IGZO in No. 10, platinum substitutional on gallium (Pt_Ga), Ga and Zn ordered in rows, charge +2, spin 1/2, about C1 symmetry, nucleus: In with 6 O at 2.13 to 2.25 Å, 3.68 Å from the atom with the most spin
functional: DD-PBE0 on HSE06 geometries
remark: the isotropic part lacks core polarization
isotropic ¹¹⁵In hyperfine coupling a: -3.80 MHz
axial ¹¹⁵In hyperfine coupling b (A∥ = a + 2b): 0.29 MHz